Computed values

DFT (PBEsol) predicts that calcium indium chloride (CaInCl₃) (space group Cmcm, #63) has a calculated band gap of 3.20 eV.
In experiments on BP (F-43m), the band gap is 2.0 eV (zinc blende). TASK predicts that zincblende boron phosphide has a calculated band gap of 1.49 eV.